Calculated properties

Compound; Functional; Remark; ΔH_rxn(298 K) [eV]
reaction RuCl2(CO)3(g) + 3/2 O2(g) → Ru(s) + 3 CO2(g) + Cl2(g); ωB97M-V with measured sublimation enthalpies; this method missed its lab check; -6.13
reaction MoHCp(CO)3(g) + 5 H2O2(g) → Mo(s) + 5 CO2(g) + 3 CO(g) + 8 H2(g); ωB97M-V with measured sublimation enthalpies; this method missed its lab check; -13.31
the reaction RhH(CO)4(g) → Rh(s) + 4 CO(g) + 1/2 H2(g); ωB97M(2) with measured sublimation enthalpies; the same calculation in ωB97M-V missed its lab check; 1.37